compound & space group & system & functional & remark & result \\
\hline
amorphous Ga2O3 & - & Ga atom (neighbours O at 1.84, 1.87 and 1.89 Å; nearest metal Ga at 3.01 Å; 1.67 Å from the defect) with the most spin in its sphere at an O vacancy (charge +1; the missing O was bonded to 3 Ga; nearest metals Ga at 1.7 Å, Ga at 2.1 Å, Ga at 2.4 Å, Ga at 3.2 Å and Ga at 3.4 Å) & DFT (r2SCAN) & not checked against measurements; a learned potential made the glass; this method's Ga and In couplings were 30 to 70% too small in two measured radicals; the isotropic part lacks core polarization; this form is never the stable one in HSE06 & ⁶⁹Ga isotropic HFC constant 3626 MHz; ⁶⁹Ga hyperfine tensor principal component with the smallest absolute value 3549 MHz; ⁶⁹Ga hyperfine principal value (intermediate in magnitude) 3551 MHz; principal ⁶⁹Ga hyperfine coupling constant of largest magnitude 3777 MHz \\
chlorine–yttrium neutral-atom pair in isolation & - & collision treated classically, repulsive wall only, lowest state found, as a function of relative translational energy & scalar-relativistic LDA & not checked against measurements & σm at 100 eV 4.10 Å²; σm at 300 eV 2.44 Å²; σm at 1000 eV 1.18 Å²; σm at 3000 eV 0.566 Å² \\
Ru(0001)-(2×2) with 0.25 ML of O in hcp sites & - & surface Ru atom (bonded to H and 9 Ru; 1.2 Å below the adsorbate-free surface's top heavy atom) beside the adsorbed product of the step SiMe3(NMe2) → SiMe3* + NMe2*, adsorption density 0.99 nm⁻² & PBEsol ΔSCF on r2SCAN+rVV10 geometries & its lab check passed, but had no case like this; the product may have lower forms & Ru 3d5/2 binding energy (referenced to the Fermi level, calibrated to one measured line) 279.61 eV; EB(Ru 3d5/2) − EB(substrate Ru 3d5/2) -0.39 eV \\
anatase TiO2 & I4_1/amd & Zn on the Ti site (Zn_{Ti}), minimum-energy configuration at every charge state & DFT (r2SCAN) & not checked against measurements & defect relaxation volume in charge state -2 at EF = E_VBM 3.8 Å³; Ω_rel for q = -2 with EF at the conduction-band minimum 4.9 Å³; formation energy shift per percent of tensile biaxial (001) strain, q = -2, at EF = EV -134 meV/%; dE^f/dε under [100] uniaxial tension, charge state -2, EF = EV -54 meV/% \\
conversion of NH3* and O* to NH2* and OH* on the mixed Mo–N termination of β-Mo2N(001) & - & - & harmonic transition-state theory on rev-vdW-DF2 & this method missed its lab check on barriers & log10 of the reverse rate constant in s⁻¹ at 300 °C, per site at unit coverages 12.8 \\
dissociative (e,2e) reaction of gas-phase NbF4Cl leading to neutral NbF3Cl and the F⁺ ion & - & - & B2GP-PLYP-D3(BJ)//ωB97X-D3(BJ) & not checked against measurements & Eth (thermochemical, 0 K) 22.50 eV \\
NH on clean Ge(100)-p(2×2) with buckled dimers & - & non-dissociative adsorption, θ = 0.78 nm⁻² & r2SCAN+rVV10 & at best metastable, as a reacted form is lower in r2SCAN+rVV10 & sum of the net atomic Bader charges over the adsorbate -1.01 e; E_vac(after adsorption) − E_vac(before adsorption) -0.05 eV; modulus of the adsorbate's Hirshfeld-projected spin magnetic moment 0.00 μ_B \\
gas-phase dissociative ionization e⁻ + Mo(iPrCp)H2 → Mo(iPrCp)H + H⁺ + 2 e⁻ & - & - & B2GP-PLYP-D3(BJ)//ωB97X-D3(BJ) & not checked against measurements; a ground state's spin is unsure & Eth (thermochemical, 0 K) 16.23 eV \\
gaseous SnCl2(SMe2) & - & name: dichloro(dimethyl sulfide)tin & binary-encounter-Bethe (BEB) theory on Hartree-Fock orbitals with an ωB97M-V threshold & not checked against measurements & total electron impact ionisation cross-section at 70 eV 19.4 Å²; total electron impact ionisation cross-section at 100 eV 18.3 Å²; total electron impact ionisation cross-section at 200 eV 14.0 Å²; total electron impact ionisation cross-section at 500 eV 7.92 Å²; total electron impact ionisation cross-section at 1000 eV 4.73 Å² \\
single Mo atom on freestanding 1T-HfS2 monolayer with one S vacancy in the top S layer & - & - & rev-vdW-DF2 on r2SCAN+rVV10 geometries & the same calculation in r2SCAN+rVV10 missed its lab check & E_ads at the most favorable site, referenced to the isolated atom, positive for binding 4.34 eV; energy at the penetration transition state, referenced to the free atom -1.93 eV; most favorable site energy, adatom on the perfect sheet as reference -0.19 eV; energy of the penetration transition state referenced to the adatom on the pristine sheet 2.22 eV \\
α-quartz SiO2 & P3221 & N on O's site next to Zr on Si's site, charge +2, C1 symmetry, local vibrational mode: the only one, mainly a stretch of O-N & DFT (r2SCAN) & may lie within the host's longitudinal optical band & fractional contribution of the defect's nitrogen atom to the kinetic energy of the mode 0.57; fraction of the mode's kinetic energy on one O atom 1.33 Å from the defect N atom 0.38; tilt of the defect N atom's oscillation direction away from the c-axis 43 ° \\
diamond cubic Si & - & H–N complex (H_{i}–N_{i}), charge 0, C1 symmetry, local vibrational mode: the 3rd highest of 4 & HSE06 at r2SCAN's lattice & the structure may be metastable in r2SCAN & vibrational wavenumber in the harmonic approximation using a cell with 64 sites and a single k point 1079 cm-1 \\